{"formula": "tetragonal zirconium titanium niobium antimonide (ZrTi3Nb2Sb2)", "sg": "No. 107", "xc": "RPA@r²SCAN", "heat of formation [eV per atom]": -0.39}
{"formula": "trigonal radium gallium arsenide (RaGaAs)", "sg": "No. 156", "xc": "PBEsol", "heat of formation [eV per atom]": -0.63}
{"formula": "Rh3Cu3Ni2", "sg": "Amm2", "xc": "r²SCAN", "remark": "doubtful", "heat of formation [eV per atom]": 0.09}
{"formula": "monoclinic AlGaInN2P", "sg": "No. 5", "xc": "SevenNet-l3i5 (machine-learned potential)", "heat of formation [eV per atom]": -0.31}
{"formula": "orthorhombic Co6Hf3B3Si2Ge", "sg": "No. 42", "xc": "r²SCAN+rVV10", "heat of formation [eV per atom]": -0.60}
{"formula": "tetragonal BiZn4Sr4As3F4", "sg": "No. 107", "xc": "r²SCAN", "heat of formation [eV per atom]": -2.04}
{"formula": "orthorhombic lanthanum aluminum tin silicide (LaAl2SnSi)", "sg": "No. 63", "xc": "HSE06", "heat of formation [eV per atom]": -0.30}
{"formula": "CdMn2Br6", "sg": "P-31m", "case": "sheet, 1 layer", "xc": "r²SCAN+rVV10", "heat of formation [eV per atom]": -1.32}